DFT results

HfO2 (Pca21), C on O's site, charge +3, spin 1/2, on the O site with 4 Hf at a mean 2.18 Å, about C1 symmetry, nucleus: Hf with 6 O at 2.02 to 2.32 Å and 1 C at 2.25 Å, 2.25 Å from the atom with the most spin
functional: PBEsol on HSE06 geometries
remark: the electron may be partly the host's own
Voronoi spin population of the atom: 0.075 electrons

sinoite (Si2N2O), copper substituting for silicon, charge 0, spin 3/2, about C1 symmetry, nucleus: Si with 1 O at 1.61 Å and 3 N at 1.71 to 1.77 Å, 3.16 Å from the atom with the most spin
functional: PBEsol on HSE06 geometries
Voronoi spin population of the atom: 0.010 electrons

Si, substitutional tantalum atom, charge 0, spin 1/2, about D2d symmetry, nucleus: Ta with 4 Si at 2.51 Å, part of the defect and with the most spin
functional: DD-PBE0 on HSE06 geometries
Voronoi spin population of the atom: 0.645 electrons

4H-SiC (P63mc), P on Si's site next to interstitial C, 4H polytype, charge 0, spin 1/2, on the hexagonal site of Si, about Cs symmetry, nucleus: Si with 5 C at 1.86 to 2.21 Å, 2.21 Å from the atom with the most spin, mean of 2 alike
functional: HSE06 hybrid DFT
Voronoi spin population of the atom: 0.034 electrons
spin-up minus spin-down s occupation in the atom's PAW sphere: 0.005 electrons
p-projected spin magnetization within the atom's PAW sphere: 0.003 electrons
N_d↑ − N_d↓ in the atom's PAW sphere: 0.013 electrons

α-quartz SiO2 (P3221), Sc on Si's site, charge +1, spin 1, about C1 symmetry, nucleus: Si with 4 O at 1.61 to 1.66 Å, 1.66 Å from the atom with the most spin
functional: PBEsol on HSE06 geometries
remark: a lower, rearranged state exists
Voronoi spin population of the atom: -0.002 electrons

beta-Si3N4 (P6_3/m), nitrogen vacancy defect complexed with aluminum substituting for silicon, charge +1, spin 1/2, on the N site with 3 Si at a mean 1.73 Å, about Cs symmetry, nucleus: Si with 4 N at 1.72 to 1.76 Å, 2.97 Å from the atom with the most spin, mean of 2 alike
functional: HSE06 hybrid DFT
remark: this charge is never the stable one
Voronoi spin population of the atom: 0.003 electrons
spin-up minus spin-down s occupation in the atom's PAW sphere: 0.001 electrons
p-projected spin magnetization within the atom's PAW sphere: 0.001 electrons
N_d↑ − N_d↓ in the atom's PAW sphere: 0.001 electrons

rutile SnO2 (P4_2/mnm), interstitial hydrogen atom complexed with nitrogen substituting for oxygen, charge +1, spin 1/2, about Cs symmetry, nucleus: Sn with 5 O at 2.02 to 2.24 Å and 1 N at 2.10 Å, 2.1 Å from the atom with the most spin, mean of 2 alike
functional: r2SCAN on HSE06 geometries
remark: a lower, rearranged state exists
Voronoi spin population of the atom: -0.007 electrons

zinc-blende Si0.5Ge0.5, silicon vacancy defect complexed with a germanium vacancy defect, an ordered alloy, charge +1, spin 1/2, about Cs symmetry, nucleus: Si with 3 Ge at 2.42 to 2.54 Å, 3.65 Å from the atom with the most spin, mean of 2 alike
functional: PBEsol on HSE06 geometries
Voronoi spin population of the atom: 0.019 electrons